DFT results

an As vacancy near the interface of Al2O3 on As-terminated In0.5Ga0.5As(001), 6.8 Å into the In0.5Ga0.5As from interface 1, the upper As-terminated (001) face of In0.5Ga0.5As against Al2O3, at a site bonded to 2 Ga + 2 In | HISS (remark: one site in one model; a metastable level in HSE06; the same calculation in HSE06 missed its lab check) | transition level above valence band of In0.5Ga0.5As (+3/+2) 0.20 eV